DFT results

formula & space group & case & method & result \\
\hline
ordered Ge$_{0.5}$Si$_{0.5}$O$_{2}$ & I4$_{1}$md & - & r²SCAN & reflectivity at 58.4 nm (TDDFT) 26.7 %; reflectivity at 30.4 nm (TDDFT) 1.7 %; absorption length at 58.4 nm (TDDFT) 4.6 nm; absorption length at 30.4 nm (TDDFT) 17.5 nm \\
KLiBe2F6 & I41/a & - & HSE & calculated minimum direct energy gap 9.35 eV \\
Ca$_{2}$SiS$_{4}$ & Pnma & - & GGA-PBEsol & ρ 2.33 g/cm3 \\
TlBaI3 & Pnma & temperature: 300 & Boltzmann equation in r2SCAN+rVV10 & lattice thermal conductivity (κ$_{xx}$ + κ$_{yy}$ + κ$_{zz}$)/3 at 300 K (r2SCAN, BTE) 0.33 W/m·K \\